Computed values

Na4AgI5 (R-3m), (11-20) surface, 4.5 Å film by HSE12 (remark: doubtful: it includes the strain energy of another functional's geometry) -> surface energy 0.14 J m⁻²
Ta5Se2 (I4/mmm) by r2SCAN+D3(BJ) -> a-axis lattice constant 3.352 Å, unit-cell parameter c 23.27 Å, D_calc 13.50 g/cm³, nearest-neighbor distance averaged over all atoms 2.747 Å, mean interlayer d-spacing 11.64 Å
Cs2RhF4Cl2 (100) (I4/mmm), d_slab = 3.5 Å by WC -> maximum site-projected spin moment 0.681 μ_B
Rb2CdSbH (010) (P21/m), d_slab = 9.4 Å by DFT (r2SCAN) -> distance between the top and bottom atomic planes of the slab 7.863 Å, minimum distance between any two atoms 1.875 Å
orthorhombic BaTiO3, Ba-site Lu (Lu_Ba), 1 out of 8 by hybrid DFT (HSE06) -> theoretical max. energy gap near E_F 3.654 eV, theoretical energy gap between occupied and unoccupied states 0.000 eV [lab value: undoped BaTiO3 (perovskite, P4mm): band gap = 3.3 eV (approximate)]
CuCoGaO4 (Imma), Co-site Ge (Ge_Co), 1 out of 4 by WC (remark: not the ground state; doubtful: it includes the strain energy of another functional's geometry) -> substitution energy E_sub -1.74 eV
Li2BeSiTe4 (I-4), Li-site Zn (Zn_Li) (site 1 of 2), 1 out of 8 by DFT (r2SCAN) -> substitution energy E_sub 2.34 eV
Sn3Ge2 (C2), Sn-site Sb (Sb_Sn) (site 1 of 6), 1 out of 18 by DFT (r2SCAN) -> near-Fermi-level density of states (DOS, window half-width ≈ 0.4 eV) 0.147 states/eV per atom
Cu2Bi2O2SSe (P4mm), two-dimensional structure, 1L nanosheet by r2SCAN+D3(BJ) (remark: doubtful) -> WF 5.93 eV
CuNiIrS4 (Imma), Ni-site Co (Co_Ni), 1 out of 4 by hybrid DFT (HSE06) -> near-Fermi-level density of states (DOS, window half-width ≈ 0.4 eV) 0.318 states/eV per atom
AuSn3Sb2 (I4/mmm), Sn-site Ge (Ge_Sn) (next to 4 Au and 2 Sb), 1 out of 15 by hybrid DFT (HSE06) -> substitution energy E_sub 0.77 eV
In3AlN3P (P3m1), neutral N interstitial, 32-atom cell by DFT (PBEsol) -> near-Fermi-level density of states (DOS, window half-width ≈ 0.4 eV) 0.122 states/eV per atom
MgAu5Bi (P4/mmm) by HISS -> near-Fermi-level density of states (DOS, window half-width ≈ 0.4 eV) 0.296 states/eV per atom
ScBi2InO6 (R3) by DFT (r2SCAN) -> a-axis lattice constant 5.805 Å, unit-cell parameter c 14.53 Å
ZrAu2Al2, (100)-oriented film, thickness ≈ 8 Å, Ga substituted for the outermost Al by DFT (PBEsol) (remark: doubtful: the cells may differ in a second way, such as a distortion that only some of them made, so their differences needn't come from the stated change) -> near-Fermi-level density of states (DOS, window half-width ≈ 0.2 eV) 0.556 states/eV per atom
B1 SrO, O-site Si (Si_O), 1 out of 16 by DD-r2SCANH -> theoretical energy gap between occupied and unoccupied states 0.000 eV, total spin moment per cell 2 μ_B, maximum site-projected spin moment 0.525 μ_B
GeSi11C2 (Cm) by DFT-LDA -> near-Fermi-level density of states (DOS, window half-width ≈ 0.4 eV) 0.064 states/eV per atom
Nb6Zn2MgIn3 (I4mm) by DFT (PBEsol) -> ΔE_f 0.00 eV per atom
Na2Li2PbSb2 (R-3m) by DFT (PBEsol) (remark: doubtful) -> conduction-band effective mass 0.18 mₑ
SrHN (Cmcm), (001) surface, 13.6 Å film by TM -> CBM depth below vacuum 1.44 eV
Zr2Ni2GeSb (110) (I-42d), d_slab = 6.3 Å by HISS -> WF 4.04 eV
Pd3Ni7 (P-6m2), Ni-site Zn (Zn_Ni) (site 4 of 4), 3.57% Zn doping by BEEF-vdW -> near-Fermi-level density of states (DOS, window half-width ≈ 0.4 eV) 1.536 states/eV per atom, degree of spin polarisation around E_F -59.89 %, total spin moment per cell 19.75 μ_B, maximum site-projected spin moment 0.743 μ_B
Ti2VSi2Ge (Cmmm) by DFT-LDA -> near-Fermi-level density of states (DOS, window half-width ≈ 0.4 eV) 0.691 states/eV per atom
ScPd6Sn2 (10-10) (P-62m), d_slab = 12.9 Å by hybrid DFT (HSE06) -> near-Fermi-level density of states (DOS, window half-width ≈ 0.2 eV) 0.285 states/eV per atom